Simulation summary

- Hf6Rh3Au4Sn7 [C2]: r²SCAN calculated band gap 0.00 eV
- TlCs<sub>2</sub>F<sub>5</sub> [No. 71]: HSE calculated band gap 5.20 eV